Q: What does MACE-MPA-0 (machine-learned potential) give for FeB-type HfSi (1 0 0) in Pnma (film thickness 17.0 Å)?
A: The γ_surf is 2.28 J/m².

Q: What does GGA-PBEsol give for the (100) surface of WIrO4 in P-421m (6.9 Å film)?
A: The γ_surf is 1.34 J/m².